First-principles data

Task: estimate the PET-MAD-S 1.6+D3(BJ) (machine-learned potential) result for NaBa2O6At [Fm-3m, #225].
Answer: K_0 86 GPa

Task: estimate the PBEsol result for the strontium palladium silicide SrPd4Si2 [P42/mnm, #136].
Answer: K_0 141 GPa

Q: What does MACE-MPA-0 (machine-learned potential) give for PdAgSn2 intermetallic [P-3m1, #164]?
A: The K_0 is 63 GPa.

Task: estimate the PET-OMat-S (machine-learned potential) result for the iron cobalt boride Fe11CoB4 [Pm, #6].
Answer: K_0 184 GPa